DFT results

rev-vdW-DF2 run on Ni(Me-amd) adsorbed on Si-terminated NiSi2(111) precovered with 5.2 Cl per nm², 1.15 nm² cell, Me-amd: N,N'-dimethylacetamidinate finished: minimum adsorbate–surface Ni–Si distance = 2.21 Å, d_min(Ni_ads-Ni_surf) = 2.58 Å, minimum adsorbate–surface N–Si distance = 1.81 Å, Ni–N bond length in the adsorbate = 1.92 Å, longest C–N bond in the adsorbed species = 1.47 Å, adsorbate C–C bond length = 1.50 Å